DFT results

r2SCAN predicts that N4SnSr2Ti (I-4) has a formation energy of -0.97 eV/atom.
r2SCAN gives Cu3Pt4 (P63/mmc) a formation energy of -0.15 eV/atom.
r²SCAN+rVV10 predicts that Al2GaS4 (P63/mmc) (treated as non-magnetic) has a formation energy of -1.09 eV/atom.
r2SCAN predicts that Cs2PbTe2 (P-1) has a formation energy of -0.94 eV/atom.
r2SCAN predicts that GaNaO4Si (P63) has a formation energy of -2.52 eV/atom.
r²SCAN+rVV10 gives NaNb8In (P4mm) a formation energy of -0.01 eV/atom.
r²SCAN+rVV10 predicts that Ba2Cl2KP (P-3m1) has a formation energy of -2.09 eV/atom.
r2SCAN predicts that As2DyLi3 (P-3m1) has a formation energy of -1.16 eV/atom.
r²SCAN+rVV10 gives H2Na2TeZn (Cmc21) a formation energy of -0.49 eV/atom.
r2SCAN predicts that Os3Ru (P63/mmc) has a formation energy of -0.01 eV/atom.
HSE06 gives NiPb15S32 (P1) (treated as non-magnetic) a formation energy of -0.31 eV/atom.
Experiment gives BaO6V2 (C222) a formation enthalpy of -2282 kJ/mol (298 K). HSE06 predicts that BaO6V2 (C222) has a formation energy of -2.72 eV/atom.
r2SCAN predicts that Al3Ru4Ta (Im-3m) has a formation energy of -0.75 eV/atom.
r²SCAN+rVV10 gives CO2S12 (R-3m) a formation energy of -0.25 eV/atom.
r²SCAN+rVV10 predicts that GeMg7S6Se2 (Fm-3m) has a formation energy of -1.42 eV/atom.
HSE06 gives La5O12Y3 (P1) a formation energy of -3.59 eV/atom.
r2SCAN gives BiLi3Na9Nb3O16 (R3m) a formation energy of -2.22 eV/atom.
r2SCAN gives Cd11HLi18S39SbSn9 (P1) a formation energy of -0.95 eV/atom.
r2SCAN gives B4CKN3 (P63/mmc) a formation energy of -1.00 eV/atom.
PBEsol predicts that TiTaSi2 (P21/m) has a formation energy of -0.69 eV/atom.
r2SCAN predicts that Co6GeSi (P-6m2) has a formation energy of -0.03 eV/atom.
r²SCANh gives CuMg31Ti7TaN32 (P1) a formation energy of -1.14 eV/atom.
HSE06 gives O7Sn3Zn (P-1) a formation energy of -1.61 eV/atom.
r²SCAN+rVV10 gives Ge2Si3 (P41212) a formation energy of 0.05 eV/atom.
r2SCAN gives CoNiSi4 (P4/mmm) a formation energy of -0.42 eV/atom.
When Cr2S3 (phase not stated) is measured, the formation enthalpy is -110 kcal/mol (298 K). r2SCAN predicts that rhombohedral Cr2S3 (R-3) has a formation energy of -1.04 eV/atom.
r2SCAN predicts that Sc2AgZn (Fm-3m) has a formation energy of -0.33 eV/atom.
HSE06 predicts that BiO6Tb3 (Ia-3) has a formation energy of -3.01 eV/atom.
r2SCAN predicts that C15LiNb12S6Ta6 (P-31m) has a formation energy of -0.85 eV/atom.
r2SCAN predicts that Ca7SnGe8F48 (R3) has a formation energy of -3.21 eV/atom.
HSE06 predicts that O22Ta7Y3 (P321) has a formation energy of -3.19 eV/atom.
r2SCAN predicts that AlCuN4Si2 (Pc) has a formation energy of -1.07 eV/atom.